Computed values

4H-carborundum, aluminum–chlorine defect pair (Al_Si–Cl_C), minimum-energy configuration at every charge state; DFT-HSE06 (remark: not checked against measurements); minimum principal component of the elastic dipole tensor for q = 0 (positive = expansive) 15.5 eV; intermediate eigenvalue of the elastic dipole tensor in charge state 0 (positive for lattice expansion) 21.5 eV; P1 in the 0 charge state (elastic dipole principal values ordered P1 ≥ P2 ≥ P3, positive for dilatation of the crystal) 26.4 eV
CdF2 (111) surface, reaction Cd(NMe2)* + F* → Cd vacancy + CdF(NMe2)(g) at a top Cd atom (originally bonded to 7 F), in-plane supercell area: 1.50 nm2; r2SCAN+rVV10 (remark: not checked against measurements; a state may be metastable); desorption energy (E_des) of the etch product 4.38 eV
gaseous NiH(iPr-amd), name: (N,N'-diisopropylacetamidinato)hydridonickel; ωB97M-V without VV10//ωB97X-D3(BJ) (remark: not checked against measurements); mean static electronic polarisability 21.7 Å3
interstitial In near the interface of amorphous HfO2 on amorphous InGaZn4O7, 0.4 Å into the amorphous HfO2 from interface 1, bonded to 4 O at charge +3, bonded to 3 O at charge +1; HISS (remark: one site in one model; includes a wider rearrangement of the stack; the defect moves or rebonds away from this site; not converged with the cell's size; its depth differs with its charge; the same calculation in HSE06 missed its lab check); disproportionation energy U_eff for 2 D^q → D^(q+1) + D^(q−1), q = +2 -1.47 eV
interstitial H near the HfO2/InP(001) interface, the InP being In-terminated, 6.2 Å into the InP from interface 2, the lower cation-terminated (001) face of InP against HfO2, bonded to 1 P at charge +1, bonded to 1 In at charge -1; DFT-HSE06 (remark: one site in one model; its depth differs with its charge); net spin magnetic moment in charge state -1 0.00 μ_B; distance from the H atom to its nearest bonded neighbor, In, in the -1 charge state 2.121 angstrom; atomic charge of H in the intrinsic atomic orbital basis, charge state -1 -0.26 e
θ-tantalum(III) nitride [P-6m2, #187], rhenium–vacancy defect pair (Re_Ta–V_Ta), in the most stable geometry along its diffusion pathway; DFT-PBEsol (remark: a rival form or path lies close; not checked against measurements); relaxation volume -6.2 Å3
bare monoclinic ZrO2(001), C atom (in C2H5O; bonded to 3 H and C) of reacted EtOH (split into C2H5O (on Zr) and H (on O)), coverage 0.93 per nm²; PBEsol ΔSCF on r2SCAN+rVV10 geometries (remark: its lab check passed, but had no case like this; the surface is metastable, as it has a lower form; other products may be lower); EB(C 1s) (adsorbate-free surface E_vac = 0, calibrated to one experimental line) 290.06 eV
short-circuited capacitor of wurtzite Al0.67Sc0.33N (0001) between a Pt(111) bottom electrode and a Pd(111) top electrode, 8 cation planes thick, ordered alloy with zigzag chains of the rarer cation, fcc Pt and fcc Pd strained to fit the film, abrupt single-domain model, polarized away from the top interface; LDA on r2SCAN+rVV10 geometries (remark: not checked against measurements); out-of-plane electric field in the film (negative when opposite to the polarization) 0.4 MV/cm
γ-InSe:As (R3m) with 3.12% of Se replaced by As (5.3 × 10^20 cm^-3), bulk, neutral dopants in a periodic supercell, site with 3 In neighbors below the layer midplane (along z), pristine r2SCAN+rVV10 lattice constants, 3m site symmetry, SOC neglected; HSE06 on r2SCAN+rVV10 geometries (remark: not checked against measurements; another form is close in energy, and other methods may prefer it); depth of EF below the valence-band edge for rigid undoped-host bands with the same hole count 0.320 eV; g(EF) of the undoped host in the rigid-band model at equal hole concentration 2.8e+21 per eV per cm³
tetragonal Ta4N5 [I4/m, #87], interstitial iron (Fe_i) diffusion; DFT-r2SCAN; Bader charge of Fe in the lowest-energy configuration 1.10 e; Fe magnetic moment in the lowest-energy configuration 3.10 μ_B; defect-induced volume change upon relaxation, lowest-energy state 4.3 Å3; closest Fe-N contact in the lowest-energy structure 2.19 angstrom
Ga-Zn-O in the amorphous phase (Ga:Zn at. ratio 5:1), O atom (bonded to 2 Ga; to 3 Ga without the defect; 3.72 Å from the defect) at an O vacancy (charge +2; the missing O was bonded to 3 Ga; nearest metals Ga at 2.0 Å, Ga at 2.2 Å, Ga at 2.2 Å, Ga at 3.1 Å and Ga at 3.6 Å); DFT-r2SCAN (remark: not checked against measurements; a learned potential made the glass; without the cell's charged background, about 0.2 eV higher per unit of positive charge; with the core hole its sign may differ); O 1s BE shift (initial state only) vs. mean O BE of the defect-free film -0.63 eV; ΔEB(O 1s, initial state) with respect to the same site in the defect-free cell -0.58 eV
tetragonal tungsten silicide [I4/mmm, #139], C11b-type structure, isotropic in-plane tensile strain in (001), perpendicular lattice spacing optimized; DFT-r2SCAN (remark: past the first instability in r2SCAN); Si–Si distance for the most elongated neighbor pair under 12% biaxial strain 2.864 angstrom
gas-phase ligand exchange between Ti(CH3)Cl3 and SiH2Cl2 to form TiH(CH3)Cl2 and SiHCl3; CCSD(T)//ωB97X-D3(BJ) (remark: not checked against measurements); ΔrH(298 K) 103.4 kJ/mol
amorphous mixed oxide of indium, gallium and zinc in the atomic proportions 3:1:1, Zn atom (bonded to 3 O at 1.87 to 1.90 Å), quenched structure 5, no defects; LAK on r2SCAN geometries (remark: such values missed their lab check; a learned potential made the glass); electric quadrupole interaction constant C_Q(⁶⁷Zn) 55.2 MHz
Ni-decorated Σ27 (115)[1-10] STGB in face-centered cubic Cu, substitutional solute on the Cu site, 3.01 atoms nm⁻²; DFT-r2SCAN (remark: may depend on the cell's size; the solute's site lies off the boundary plane); minimum Ni-Cu distance 2.41 angstrom; shortest Ni-Ni contact 2.53 angstrom; Bader-analysis charge state of the nickel solute (negative = electrons gained) -0.09 e; dilation normal to the GB plane relative to the clean GB -0.04 angstrom
reaction ScCp3* → ScCp2* + (Cp)* on Al/Sc-terminated Al3Sc(111) precovered with 6.9 H per nm², periodic surface cell of 2.03 square nanometres; harmonic transition-state theory on r2SCAN+rVV10//rev-vdW-DF2 (remark: the same calculation in rev-vdW-DF2 missed its lab check on clean surfaces' barriers; the surface itself rearranges; the search may have missed a lower arrangement of the layer; any barrier to entering the layer is left out; only an estimate, as no saddle converged; may be too fast, as any rise to the separated fragments isn't counted); decadic logarithm of the reactive sticking coefficient at 300 °C in the absence of blocking by the layer -0.3
bare Mo(110), band of the bend of CH bonded to two C and Ru (mixed with the C-C stretch of CH bonded to two C and Ru; the highest in wavenumber of 6 such; 2 modes per cell) at the reacting site after the step RuCp2 → Ru(C5H5)* + C5H5*, 1.1 nm² cell; r2SCAN+rVV10 (remark: such values missed their lab check in r2SCAN+rVV10; the product may have lower forms); intensity-weighted harmonic frequency ΣI_iω_i/ΣI_i 1445 1/cm; harmonic band position after H → D exchange 1325 1/cm
C_Si at the coincidence-site-lattice interface between Si-terminated NiSi2(111) and Ti-terminated TiN(111), most compressed Si site substituted (one solute per 0.88 nm²), 7:12 commensurate cells, misorientation 10.9°, TiN strains -2.8% and -2.8%; DFT-r2SCAN (remark: not checked against measurements; an idealized interface, with no sites tried inside the TiN; the solute relaxes over 1 Å off that site); segregation energy from its most stable form, off the lattice sites beside an empty Si site, in bulk NiSi2 (negative if bound) -1.13 eV
substitutional F on the O site in amorphous In-Zn-O (In:Zn = 1:3), for EF at the conduction band minimum and ½F2 and ½O2 reservoirs, at the oxygen site formerly bound to zinc at 1.99 and 2.02 Å and indium at 2.13 and 2.30 Å; HSE06 (relaxed in HSE06) (remark: a learned potential made the glass; not checked against measurements; one site in one model; includes a lasting rearrangement of the glass); E^f (q = +1) -1.35 eV
O_i defect in amorphous Ga-Zn oxide, cation ratio Ga:Zn = 1:5, at a site where it sits at charge 0 as a peroxide ion, one O bonded to Zn at 2.02, 2.03 and 2.10 Å, the other O to Zn at 1.96 and 2.16 Å, EF at the CBM, referenced to ½O2; DFT-HSE06 (remark: a learned potential made the glass; not checked against measurements, and a related check on crystals missed; a single hole may be bound too weakly; one site in one model; includes a lasting rearrangement of the glass); E^f (q = -1) 0.17 eV
the aqueous cleavage of the Si-C bond of Si(OSiH3)2(OH)-CH3 (a cluster model of a low-k organosilicate) by OH⁻ with N(CH3)4⁺, 3 further explicit waters, etchant at 1 mol/L, its parts already together, associative path; ωB97M-V/C-PCM//B3LYP-D4 (remark: this method missed its lab check; the change with temperature is unreliable; B3LYP-D4 and ωB97M-V disagree, so the saddle may be misplaced); log10 k (Eyring, per bond, k in s⁻¹, 80 °C, 1 M preassociated etchant) -7.0
bare (111)-oriented aluminum surface, N atom (bonded to O, and to 3 Al of the surface) of intact adsorbed NO, coverage 0.91 × 10¹⁴ cm⁻²; PBEsol ΔSCF on r2SCAN+rVV10 geometries (remark: not checked against measurements; at best metastable, as a reacted form is lower); EB(N 1s) + Φ(adsorbate-free surface) − EB(N 1s of N bonded to 3 H in gas-phase NH3) -3.63 eV
amorphous mixed oxide of indium, gallium and zinc in the atomic proportions 1:2:1, Zn atom (bonded to 4 O and 1 H; to 4 O without the defect; 1.94 Å from the defect) at an O vacancy with one H 3.9 Å away (charge -1; as H on metal; the missing O was bonded to 1 In and 2 Ga; the metals nearest to the vacant site are In at 1.4 Å, Ga at 1.7 Å, Zn at 2.2 Å, Ga at 2.8 Å and Zn at 3.6 Å); HSE06 on r2SCAN geometries (remark: such values missed their lab check; a learned potential made the glass; metals trap two of the electrons, and in HSE06 such forms are almost never as stable as charge +1); electric quadrupole interaction constant C_Q(⁶⁷Zn) -5.8 MHz
cubic trimolybdenum silicide [Pm-3n, #223], chromium incorporated on the silicon sublattice (Cr_Si); optB86b-vdW on r2SCAN geometries (remark: not checked against measurements); heat of solution of chromium (references: bulk Cr and bulk Si) 1.96 eV